First-principles data

r²SCAN+rVV10 gives an F atom (bonded to 3 Mo of the surface; one of 2 alike) of reacted XeF2 (split into Xe (on Mo) and 2 × F (on Mo)) on adsorbate-free Mo(110) (surface coverage 0.89 nm⁻²) (remark: other products may be lower) a shortest bond length F-Mo (to the surface) of 2.13 Å, a longest bond length F-Mo (to the surface) of 2.33 Å and a height above the adsorbate-free surface's top heavy atom of 1.5 Å.